Calculated properties

DFT-PBEsol gives the band of the Si-O stretch of OH bonded to Si (the lower in wavenumber of 2 such; one mode per cell) at the reacting site before the step O-H* + O-Hf(C5H5)(NMe2)2* → (O)2Hf(C5H5)(NMe2)* + HNMe2 (earlier: HfCp(NMe2)3 binds at O-H and loses NMe2 as HNMe2) on amorphous SiO2 with 4.1 OH per nm² (1.5 nm² cell) (remark: not checked against measurements; one small patch, and a learned potential made the glass; rough, from few k-points) a per-cell infrared absorption intensity summed over x and y in the surface plane of 260 km/mol.